Q: What does r2SCAN on r2SCAN+rVV10 geometries give for Mn-substituted 2H-WSe₂ (P63/mmc, 4.17% of W replaced, N_Mn = 6.7×10²⁰ cm⁻³) (bulk layered crystal, periodic neutral dopants, undoped r2SCAN+rVV10 lattice, site symmetry mm2, no SOC) (remark: not checked against measurements; another form is close in energy, and other methods may prefer it)?
A: The shift on doping of the fourth-lowest level into which the conduction band edge splits (majority spin) is 0.263 eV and the spectral weight of the fourth-lowest level into which the conduction band edge splits (majority spin) is 16 %.